Formula; Functional; Remark; Result
H_i defect in amorphous In-Zn oxide, cation ratio In:Zn = 1:5; HSE06 (relaxed in HSE06) + transition-state theory with r2SCAN prefactors; "a learned potential made the glass; the activation energy is too high, to judge by measurements"; sample-to-sample standard deviation of the diffusion activation energy, charge +1, 100–400 °C 0.14 eV
oxygen vacancy in amorphous In–Zn–O (In:Zn = 1:2); HSE06 + transition-state theory with r2SCAN prefactors; "a learned potential made the glass; not checked against measurements"; sample-to-sample standard deviation of the diffusion activation energy, charge +2, 100–400 °C 0.13 eV
O-vacancy defect in a-In-Ga-Zn-O of metal composition In:Ga:Zn = 2:1:2 (atomic); HSE06 + transition-state theory with r2SCAN prefactors; "a learned potential made the glass; not checked against measurements"; sample-to-sample standard deviation of the diffusion activation energy, charge +2, 100–400 °C 0.13 eV
hydrogen interstitial (H_i) in a-InGaZnO4 quenched at a rate of 3 K/ps; r2SCAN + transition-state theory; "a learned potential made the glass; the activation energy is too high, to judge by measurements"; sample-to-sample standard deviation of the diffusion activation energy, charge +1, 100–400 °C 0.17 eV
an O vacancy in amorphous In-Zn oxide (In:Zn = 1:3); DD-PBE0 + transition-state theory with r2SCAN prefactors; "a learned potential made the glass; not checked against measurements"; sample-to-sample standard deviation of the diffusion activation energy, charge +2, 100–400 °C 0.27 eV
interstitial H in amorphous Ga-Zn oxide (Ga:Zn = 1:2); HISS + transition-state theory with r2SCAN prefactors; "a learned potential made the glass; the activation energy is too high, to judge by measurements"; sample-to-sample standard deviation of the diffusion activation energy, charge +1, 100–400 °C 0.16 eV
H interstitial in 2:1:3 (In:Ga:Zn) amorphous In-Ga-Zn oxide; HSE06 (relaxed in HSE06) + transition-state theory with r2SCAN prefactors; "a learned potential made the glass; the activation energy is too high, to judge by measurements"; sample-to-sample standard deviation of the diffusion activation energy, charge +1, 100–400 °C 0.14 eV
H interstitial in 2:1:1 (In:Ga:Zn) amorphous In-Ga-Zn oxide; HISS + transition-state theory with r2SCAN prefactors; "a learned potential made the glass; the activation energy is too high, to judge by measurements"; sample-to-sample standard deviation of the diffusion activation energy, charge +1, 100–400 °C 0.22 eV